* Bi₃CaO₄Br₃ (I4mm): r²SCAN+rVV10 average Bader charge of Ca 1.60 e, average Bader charge of Bi 1.84 e, average Bader charge of O -1.27 e, average Bader charge of Br -0.69 e
* CuNaCs₂Cl₆ (Fm-3m): r²SCAN+rVV10 average Bader charge of Cs 0.87 e, average Bader charge of Na 0.88 e, average Bader charge of Cu 1.18 e, average Bader charge of Cl -0.63 e
* Ag₄CaGe₂ (Cmmm): r2SCAN meta-GGA average Bader charge of Ca 1.44 e, average Bader charge of Ag -0.14 e, average Bader charge of Ge -0.43 e
* SrAgZn2Sn (Imm2): r2SCAN meta-GGA average Bader charge of Sr 1.40 e, average Bader charge of Ag -0.51 e, average Bader charge of Zn -0.17 e, average Bader charge of Sn -0.55 e
* AuEu₂Ge₃ (Fmmm): r2SCAN meta-GGA average Bader charge of Eu 1.37 e, average Bader charge of Au -1.04 e, average Bader charge of Ge -0.57 e
* Y₆C₂O (C2/m): r²SCAN+rVV10 average Bader charge of Y 1.17 e, average Bader charge of C -2.43 e, average Bader charge of O -1.58 e
* CuSnAs2 (Pmn21): r2SCAN meta-GGA average Bader charge of Cu 0.22 e, average Bader charge of Sn 0.74 e, average Bader charge of As -0.48 e
* ScY₂Tl₃Te₆ (C2/m): r²SCAN+rVV10 average Bader charge of Tl 0.50 e, average Bader charge of Y 1.85 e, average Bader charge of Sc 1.71 e, average Bader charge of Te -1.15 e
* Ni2Pt5Ge (Pbam): r2SCAN meta-GGA average Bader charge of Ni 0.53 e, average Bader charge of Pt -0.37 e, average Bader charge of Ge 0.82 e
* Zr₂Hf₃ScN₆ (C2/m): r2SCAN meta-GGA average Bader charge of Sc 1.77 e, average Bader charge of Hf 2.13 e, average Bader charge of Zr 1.88 e, average Bader charge of N -1.99 e
* Zn₂Pd₃Ta (P4/mmm): r2SCAN meta-GGA average Bader charge of Ta 1.03 e, average Bader charge of Pd -0.64 e, average Bader charge of Zn 0.44 e
* orthorhombic cesium perchlorate: r2SCAN meta-GGA average Bader charge of Cs 0.94 e, average Bader charge of Cl 3.32 e, average Bader charge of O -1.07 e
* Sn₁₂MgLa₄ (Im-3m): r2SCAN meta-GGA average Bader charge of La 1.40 e, average Bader charge of Mg 1.53 e, average Bader charge of Sn -0.59 e
* V₅Ta₅Ge₆ (Amm2): r2SCAN meta-GGA average Bader charge of Ta 0.76 e, average Bader charge of V 0.81 e, average Bader charge of Ge -1.30 e
* CuBiP₂Se₆ (P-31c): r²SCAN+rVV10 average Bader charge of Bi 1.15 e, average Bader charge of Cu 0.47 e, average Bader charge of P 0.40 e, average Bader charge of Se -0.40 e
* ordered Sr₀.₂₅Ca₀.₇₅Ag (Pmm2): r2SCAN meta-GGA average Bader charge of Sr 1.30 e, average Bader charge of Ca 1.35 e, average Bader charge of Ag -1.33 e
* ordered Hf₀.₅Zr₀.₅B₂ (P6/mmm): r2SCAN meta-GGA average Bader charge of Hf 1.71 e, average Bader charge of Zr 1.62 e, average Bader charge of B -0.83 e
* Ru₂Mo (P6₃/mmc): r2SCAN meta-GGA average Bader charge of Mo 0.68 e, average Bader charge of Ru -0.34 e
* C32H16Cl2N8Sn (P-1): r²SCAN+rVV10 average Bader charge of Sn 2.39 e, average Bader charge of C 0.27 e, average Bader charge of N -1.35 e, average Bader charge of H 0.07 e, average Bader charge of Cl -0.68 e
* copper(II) pyrovanadate (Cu₂V₂O₇) (Fdd2): r2SCAN meta-GGA average Bader charge of Cu 1.30 e, average Bader charge of V 2.28 e, average Bader charge of O -1.02 e
* TiScBa₂S₆ (R-3m): r2SCAN meta-GGA average Bader charge of Ba 1.57 e, average Bader charge of Sc 1.82 e, average Bader charge of Ti 1.88 e, average Bader charge of S -1.14 e
* YSrNaBr₆ (P-31c): r²SCAN+rVV10 average Bader charge of Na 0.89 e, average Bader charge of Sr 1.59 e, average Bader charge of Y 2.10 e, average Bader charge of Br -0.76 e
* Ba₇FeB₆O₁₈ (R-3): r²SCAN+U average Bader charge of Ba 1.63 e, average Bader charge of Fe 2.00 e, average Bader charge of B 2.39 e, average Bader charge of O -1.54 e
* AuSb (Fm-3m): r2SCAN meta-GGA average Bader charge of Au -0.56 e, average Bader charge of Sb 0.56 e
* ScAl (Pbam): r2SCAN meta-GGA average Bader charge of Sc 1.29 e, average Bader charge of Al -1.29 e
* RuSbPo (P21/c): r2SCAN meta-GGA average Bader charge of Ru -0.34 e, average Bader charge of Sb 0.24 e, average Bader charge of Po 0.10 e
* Y2PtAuAl4 (Amm2): r2SCAN meta-GGA average Bader charge of Y 1.64 e, average Bader charge of Pt -3.91 e, average Bader charge of Au -3.39 e, average Bader charge of Al 1.01 e
* VCa₂N₃ (C2/c): r2SCAN meta-GGA average Bader charge of Ca 1.50 e, average Bader charge of V 1.88 e, average Bader charge of N -1.62 e
* Sr5OSe4 (I4): r²SCAN+rVV10 average Bader charge of Sr 1.50 e, average Bader charge of O -1.54 e, average Bader charge of Se -1.49 e
* Zr2Mn3Al (P63/mmc): r2SCAN meta-GGA average Bader charge of Zr 1.12 e, average Bader charge of Mn -0.71 e, average Bader charge of Al -0.12 e
* ZnLaNaTe₃ (Cmcm): r²SCAN+rVV10 average Bader charge of Na 0.87 e, average Bader charge of La 1.73 e, average Bader charge of Zn 0.48 e, average Bader charge of Te -1.03 e
* Ga₁₆Ni₇Hf₆ (Fm-3m): r2SCAN meta-GGA average Bader charge of Hf 1.31 e, average Bader charge of Ni -0.65 e, average Bader charge of Ga -0.21 e